Simulation summary

crystal  symmetry  system  functional  remark  result
VSi2  P6222  C40 structure, in shear on (0001) along [-12-10], other stresses relaxed  DFT (r2SCAN)  -  initial shear modulus 146 GPa
Ni1 Si2  Fm-3m, No. 225  Re atom occupying a Ni lattice site  DFT (r2SCAN)  not checked against measurements  solution energy of Re relative to bulk Re and bulk Ni 0.45 eV
V(N(CH3)2)4 + N2H4 → V(N(CH3)2)3(NH2NH) + HN(CH3)2 (gas phase)  -  -  transition-state theory with Eckart tunneling on PW6B95-D3(BJ)//ωB97X-D3(BJ)  the same calculation in ωB97M-V missed its lab check on rates; part of the path wasn't followed, so the barrier may be higher  log₁₀ of the second-order rate constant (cm³ molecule⁻¹ s⁻¹) in the infinite-pressure limit at 100 °C -23.8; log₁₀ of the second-order rate constant (cm³ molecule⁻¹ s⁻¹) in the infinite-pressure limit at 200 °C -21.9; log₁₀ of the second-order rate constant (cm³ molecule⁻¹ s⁻¹) in the infinite-pressure limit at 300 °C -20.6; log₁₀ of the second-order rate constant (cm³ molecule⁻¹ s⁻¹) in the infinite-pressure limit at 400 °C -19.6
C1 Nb1  Fm-3m, No. 225  Mn diffusion by exchange with a vacancy, substitutional on the C site, paired with V_C  DFT (r2SCAN)  this method missed its lab check  activation energy for diffusion with a frozen-in vacancy concentration 1.88 eV
single Co atom adsorbed on Cu(110) at a biaxial strain of −1.5%  -  -  r2SCAN+rVV10  not checked against measurements  activation energy for adatom hopping along the easiest direction 0.306 eV; second-lowest directional hopping barrier for surface diffusion 1.437 eV; barrier for replacement of a surface-layer atom by the adatom (exchange process) 0.333 eV
RuO4 adsorbed on silicon (100)-(2×1) terminated with one F per dimer atom  -  coverage 0.85 per nm², reacted: split into RuO2 (on Si) and 2 × O (on Si), 2 Ru-O bonds opened  RPBE-D3//r2SCAN+rVV10  not checked against measurements; other products may be lower  reactive adsorption energy from the gas (negative if exothermic) -6.32 eV
reaction AlH(N(CH3)3)* → AlH* + N(CH3)3* on Al/Cu-terminated θ-CuAl2(101)  -  -  optB88-vdW//rev-vdW-DF2  this method puts whole depositions too far uphill  reaction energy with each species adsorbed separately 0.22 eV
LaAlO3 glass  -  reaction Al-O + NH3 → Al-NH2 + H-O of one molecule with one Al-O bond, reaction at Al in 4-fold O coordination, cleaving a representative 1.76 Å bond to O that is linked to 2 Al and 1 La at 120° and 134° to the cleaved bond  r2SCAN+rVV10  a learned potential made the glass; other bonds change too; the attacked bond doesn't fully break  ZPE of the transition state minus that of the free gas and the empty glass 0.01 eV; ZPE correction to the reaction energy (from the gas-phase molecule and pristine glass) 0.12 eV
SiF2I adsorbed on Si/Ti-terminated Ti5Si3(0001)  -  -  rev-vdW-DF2  the program warned about an electronic state; some starts fell apart, so it may be short-lived  minimum adsorbate–surface F–Ti distance 2.47 Å; minimum adsorbate–surface Si–Ti distance 2.59 Å; minimum adsorbate–surface I–Ti distance 3.01 Å; d_max(F-Si) within the adsorbate 1.66 Å; Si–I bond length in the adsorbate 2.55 Å
amorphous multicomponent oxide with In, Ga and Zn cations in a mole ratio of 5:1:3  -  In atom (bonded to 5 O at 2.05 to 2.57 Å), quenched, defect-free, sample ID 5  r2SCAN with semicore states  such values missed their lab check, which had only other elements; a learned potential made the glass; the sign means little, as η is near 1  ¹¹⁵In nuclear quadrupole coupling constant (C_Q) 364 MHz
amorphous multicomponent oxide with In, Ga and Zn cations in a mole ratio of 1:2:1  -  O atom (of a hydroxyl; neighbours Ga at 1.99 Å (which has 5 O), Zn at 2.25 Å (4 O), In at 2.28 Å (6 O); H at 1.003 Å; 1.0 Å from the defect) at interstitial H (charge +1; as a hydroxyl; nearest metals Zn at 2.3 Å, In at 2.4 Å, Ga at 2.6 Å, In at 2.6 Å and Ga at 2.8 Å)  DFT (r2SCAN)  not checked against measurements; a learned potential made the glass; without the cell's charged background, about 0.2 eV higher per unit of positive charge; with the core hole its sign may differ  O 1s BE shift (initial state only) vs. mean O BE of the defect-free film 0.66 eV; initial-state contribution to the O 1s binding energy shift, referenced to the same atom with no defect present 0.91 eV
amorphous multicomponent oxide with In, Ga and Zn cations in a mole ratio of 2:3:1  -  Zn atom (bonded to 4 O; 3.18 Å from the defect) at interstitial H (charge -1; as H on metal; nearest metals In at 1.9 Å, In at 2.0 Å, Ga at 2.7 Å, In at 3.1 Å and Zn at 3.2 Å)  LAK on r2SCAN geometries  such values missed their lab check; a learned potential made the glass; usually not the lowest form at this charge; includes a lasting rearrangement of the glass  C_Q(⁶⁷Zn) 20.4 MHz
[WCl(OH)5]²⁻(aq)  -  octahedral structure, 2S + 1 = 3  B3LYP-D4/C-PCM with 12 explicit outer waters  -  W–Cl bond length (avg.) 2.569 Å; mean tungsten–oxygen distance for coordinated OH⁻ 2.046 Å; hydrogen-bond number NHB (donor: solute, acceptor: outer waters) 4; number of hydrogen bonds donated to the solute by outer-shell water molecules 9
rutile TiO2  P42/mnm, No. 136  Tc atom occupying a Ti lattice site, μ_tot(q = -1) = 2 μB, μ_tot(q = -2) = 3 μB  HISS  a lower electronic state was found; depends on the cell's size; the host also self-traps holes; such values missed their lab check  emission bandwidth at 0 K for hole capture by a center of charge -2 0.64 eV
perovskite CaTiO3 supercell of 8 formula units with 1 Ca replaced by La and another 1 by Li  -  cell relaxed to zero stress, most favorable configuration found, in space group Pm, pseudocubic coordinate system with a ≤ b ≤ c  DFT (LDA)  not checked against measurements; the perovskite cell's tilts and polarity may come from its cation order; includes local shifts around the defects  avg. Ti polar shift ∥ a 0.000 Å; average polar shift of Ti in the b direction 0.025 Å; mean polar displacement Δ_Ti along c 0.085 Å
CoCp2 adsorbed on bare wurtzite ZnO(10-10)  -  coverage 0.75 × 10¹⁴ cm⁻², molecular state  HSE06-D3//r2SCAN+rVV10  not checked against measurements; the gap nearly closes, so it's sensitive to the cell and method  ΔE_ads (negative means binding) -1.20 eV
decomposition of CH3CH(CH3)OH* to CH3CH(CH3)O* + H* over Mo(110) in the presence of coadsorbed cyclopentadienyl (Cp) at 2.3 nm⁻²  -  simulation cell of 1.75 nm² in the surface plane  harmonic transition-state theory on optB88-vdW//rev-vdW-DF2  the same calculation in rev-vdW-DF2 missed its lab check on clean surfaces' barriers; any barrier to entering the layer is left out; may be too fast, as any rise to the separated fragments isn't counted  log10 of the reactive uptake coefficient at 300 °C, excluding site blocking by the layer 0.0
β-ZrF4(100) + 1 ZrF4 unit  -  reaction Zr(NMe2)2* + F* + HNMe2(g) → Zr(NMe2)3* + HF(g) at the added Zr atom (originally bonded to 6 F), lateral cell area of 1.54 nm²  r2SCAN+rVV10  not checked against measurements; a state may be metastable  ΔE_rxn for the ligand-uptake step 0.47 eV
Ti adatom on Pd(100)  -  -  transition-state theory on r2SCAN+rVV10 with PBEsol's prefactor  this method missed its lab check on barriers; the adatom is metastable, as it's lower once it enters or rearranges the surface; the slab's magnetism may be an artefact; the prefactor is assumed, and may be tenfold off  atomic exchange rate per path, adatom with surface atom, at 25 °C 1.2e+06 s⁻¹; atomic exchange rate per path, adatom with surface atom, at 100 °C 2.5e+07 s⁻¹; atomic exchange rate per path, adatom with surface atom, at 250 °C 7.6e+08 s⁻¹; atomic exchange rate per path, adatom with surface atom, at 400 °C 5.1e+09 s⁻¹
rutile TiO2 with 2 In for Ti and 1 O vacancy in 16 formula units  -  lowest arrangement found, stress-free, space group P1, the ideal rutile cell's axes a ≤ b  PBEsol on r2SCAN+rVV10 geometries  not checked against measurements; the rutile cell can't hold a distortion that may lower it  average oxygen Born charge along a -2.78 e; bb component of the Born effective charge tensor averaged over O sites -2.78 e; average Born effective charge of O along the c axis -3.36 e
Aurivillius-phase SrBi2Ta2O9  Cmc21, No. 36  interstitial Cr atom  r2SCAN with HSE06 band edges  a lower state may be missing  0–0 transition energy for electron capture starting from charge state +5 1.92 eV; relaxation energy for electron capture in charge state +5 1.05 eV; ⟨ħω⟩ (e⁻ capture, initial q = +5) 74 meV; classical electron capture barrier for charge state +5 0.18 eV; emission linewidth at 300 K for electron capture by the +5 charge state 0.69 eV
elementary step SiF3N(CH3)2* → SiF2N(CH3)2* + F* on the ZrSi2(021) surface  -  -  non-spin-polarized r2SCAN+rVV10//rev-vdW-DF2 in VASP  the same calculation in rev-vdW-DF2 missed its lab check; these minima needn't be the lowest  forward activation energy from the local minimum immediately preceding the transition state 0.398 eV; reverse activation barrier from the local minimum immediately after the transition state 0.290 eV
isolated Mo adatom on Al(111) whose top layer contains Zr at a fraction of 1/4  -  -  transition-state theory on r2SCAN+rVV10  not checked against measurements; the adatom is metastable, as it's lower once it enters or rearranges the surface; functionals disagree on its spin; the added element's arrangement is assumed  adatom hop rate per path along the easy diffusion direction at 25 °C 1.7e+10 s⁻¹; adatom hop rate per path along the easy diffusion direction at 100 °C 4.7e+10 s⁻¹
bare α-Al2O3(0001)  -  ordered monolayer of the phosphonic acid C11H26NO3P (R-PO(OH)2 → RPO3H* + H*, R = 11-aminoundecyl, H* on a surface anion)  BEEF-vdW on rev-vdW-DF2 geometries  this kind of calculation missed its lab check; at one density or more, protons moved, so the layer isn't quite the equation's product; at one density or more, includes a rearrangement of the surface  grafting density σ with minimum energy per molecule (σ = 2.56, 3.41 or 5.11) 2.56 molecules/nm²
bare Ru(0001)  -  band of the bend of CH bonded to two C and Ru (mixed with the bend of CH bonded to two C; the 2nd highest in wavenumber of 6 such; one mode per cell) at the reacting site before the step C5H5* + H* → CpH (earlier: CpH dissociates at a bond to H), 1.0 nm² cell  rev-vdW-DF2  such values missed their lab check in r2SCAN+rVV10  harmonic frequency 1205 cm⁻¹
Al(CH3CH(CH2)CH3)Cp adsorbed on Al-terminated D023-ZrAl3(110)  -  -  rev-vdW-DF2  this method missed its lab check; some starts fell apart, so it may be short-lived  formation energy relative to Al(s), CH4(g) and H2(g) 7.05 eV
SiO2(0001) (α-quartz, 9.7 geminal SiOH/nm²)  -  etch step (*O)SiF3 + CH3F(g) → *OCH3 + SiF4(g) (CH3F breaking the last Si-O back bond; once the site has reacted with 1 HF), periodic slab with a lateral area of 1.44 nm²  HSE06-D3(BJ)//r2SCAN+rVV10 with a ωB97M-V cluster correction  r2SCAN+rVV10 missed its lab check on barriers; other bonds change too  E(TS) − E(adsorbed reactants) 4.21 eV; E(TS) − E(separated reactants) 3.85 eV; reverse activation energy relative to the adsorbed products 3.71 eV
reaction [Cd(C3H3O4)(H2O)5]⁺ + H2O = [Cd(C3H2O4)(H2O)6] + H⁺ in water  -  ligand, in any protonation state: malonate  ωB97M-V/C-PCM//B3LYP-D4 with no outer waters and a literature proton hydration energy  the same calculation in ωB97M-V/SMD missed its lab check  acid dissociation constant (pKa) at 25 °C 5.7
gas-phase protolysis TaH3Cp2 + CH3OH → TaH3(CH3O)Cp + CpH  -  -  transition-state theory with Eckart tunneling on PBE0-D3(BJ)//ωB97X-D3(BJ)  the same calculation in ωB97M-V missed its lab check on rates  log₁₀ of the second-order rate constant (cm³ molecule⁻¹ s⁻¹) in the infinite-pressure limit at 100 °C -32.3; log₁₀ of the second-order rate constant (cm³ molecule⁻¹ s⁻¹) in the infinite-pressure limit at 200 °C -28.4; log₁₀ of the second-order rate constant (cm³ molecule⁻¹ s⁻¹) in the infinite-pressure limit at 300 °C -25.8; log₁₀ of the second-order rate constant (cm³ molecule⁻¹ s⁻¹) in the infinite-pressure limit at 400 °C -24.0
ordered Hf0.5Zr0.5O2  P-1, No. 2  Co atom occupying a Hf lattice site, ordered alloy  DFT (r2SCAN)  this charge state isn't settled  dNN(Co–O) at q = +3 1.67 Å; distance of the Co atom from the lattice site, charge +3 0.62 Å; dNN(Co–O) at q = +2 1.72 Å; distance of the Co atom from the lattice site, charge +2 0.61 Å
w-Al0.67Sc0.33N(0001) capacitor (Mo(110) electrodes, shorted, V = 0)  -  8 cation planes thick, ordered alloy with zigzag chains of the rarer cation, bcc Mo strained to fit the film, abrupt single-domain model, with Ta in place of the metal of the electrode's first plane at its top interface, polarized toward the top interface, planes counted from the interface that the polarization points away from  r2SCAN+rVV10  not checked against measurements  DOS(EF) of cation plane 7 0.0080 per eV per cation; DOS(EF) of cation plane 8 0.052 per eV per cation
p(2×2)-reconstructed Ge(100) slab (initially adsorbate-free, tilted dimers) with HF added at an areal density of 1.6 nm⁻²  -  recoil ejection of GeF from the surface, 6.676 eV center-of-mass recoil of GeF along the outward normal, with its Ge atom 1.68 Å below the highest atom and 3 Ge-Ge bonds to the substrate, cell area 1.28 nm², T = 0 K, one trajectory  r2SCAN molecular dynamics  -  sphere-integrated magnetic moment on the GeF fragment after 145.3 fs 0.20 Bohr magnetons; sphere-integrated magnetic moment on the GeF fragment after 179.8 fs 0.28 Bohr magnetons; sphere-integrated magnetic moment on the GeF fragment after 220.3 fs 0.34 Bohr magnetons